TM predicts that a Rh-for-Ca substitution in monocalcium aluminate (CaAl2O4) in No. 11 (1/4 substitution) (remark: doubtful: it includes the strain energy of another functional's geometry) has a substitution energy E_sub of 7.6 eV.
HISS gives a (101) slab of PdAuIn4 in No. 123 (7.4 Å thick) a computed energy band gap of 0.0 eV.